Calculated properties

| crystal | symmetry | system | method | remark | result |
|---|---|---|---|---|---|
| monoclinic Al1 As2 Ga1 (010) surface | Cm | 6.0 Å thin film | MACE-MPA-0 (machine-learned potential) | - | specific surface energy 0.55 J m-2 |
| Ga2AlN3 | P3m1 | neutral Ga vacancy (site 3 of 4), 36-atom cell | DFT-PBE | doubtful: the moment doesn't fit the electron count, so bands are partly filled on this k-mesh | total spin magnetic moment of the cell 2.201 Bohr magnetons; maximum local spin moment 0.512 Bohr magnetons |
| trigonal Al1 As2 B2 P1 | P3m1 | neutral B on the P site (site 1 of 2), pure-element reservoirs, 48-atom supercell | PET-MAD-S 1.6 (machine-learned potential) | - | E_f 3.35 eV |
| CaFCl | Pmmn | Se substituting for Cl, under +1.2% of biaxial strain in the (100) plane, 25% Se | DFT-PBEsol | - | total spin magnetic moment of the cell 1 Bohr magnetons; maximum local spin moment 0.343 Bohr magnetons |
| triclinic Ga2 Ge3 Na2 O12 Si1 | P1 | - | DFT-PBEsol | - | energy relative to the composition-weighted average of NaGaSi2O6 and NaGaGe2O6 in their C2/c forms 2.493 meV per atom |
| monoclinic Ag1 Au1 Ni4 Sn4 | Pm | As at the Sn position (site 2 of 4), 12.5% As-doped | DFT-r2SCAN | - | DOS near EF (about ±0.4 eV) 0.371 states/eV per atom |
| body-centered cubic niobium metal (110) surface | - | 7.0 Å thin film | revPBE | - | DOS near EF (about ±0.2 eV) 1.393 states/eV per atom |
| trigonal C2 Si1 Ti1 | P3m1 | neutral Si on the Ti site (site 2 of 2), pure-element reservoirs, 32-atom supercell | DFT-r2SCAN | - | E_f 0.49 eV |
| rhombohedral Al2 Ga2 Ge1 Pd1 (11-20) surface | R3m | 8.6 Å thin film | MACE-MPA-0 (machine-learned potential) | - | specific surface energy 0.68 J m-2 |
| orthorhombic Al19 Ca6 Cu3 Sn2 | Cmm2 | middle pair | AM05 | - | DOS near EF (about ±0.4 eV) 0.294 states/eV per atom |
| monoclinic Mg5 S3 Se2 (010) surface | Cm | 8.2 Å thin film | DFT-PBE | - | valence band maximum below the vacuum level 6.28 eV |
| PtNi3Ge2Si2 | Pm | Cu substituting for Ni (site 6 of 6), 8.33% Cu | DFT-PBEsol | - | a-axis lattice constant 5.310 angstrom; unit-cell edge length b 3.469 angstrom; c-axis length 11.61 angstrom; doped-site bond distance d_avg, averaged over the 10 nearest neighbours 2.621 angstrom; change in average atomic volume 0.693 % |
| hexagonal Ga2 Se1 Te1 | P6_3mc | two-dimensional structure, N = 3 layers | rev-vdW-DF2 | - | effective mass of electrons 0.13 m_e |
| monoclinic Al1 As6 Ga5 | Pm | neutral As monovacancy (site 4 of 6), simulation box of 24 atoms | DFT-r2SCAN | - | average outward breathing displacement of the defect's nearest neighbours -0.128 angstrom; max. displacement of host atoms 0.478 angstrom |
| rhombohedral boron phosphide (11-20) surface | R-3m | 9.7 Å thin film | DFT-HSE06 | - | electron affinity (EA) 4.68 eV |
| Ge3Si3N8 | R-3m | - | PET-OMAD-S (machine-learned potential) | - | E_f -0.59 eV atom⁻¹ |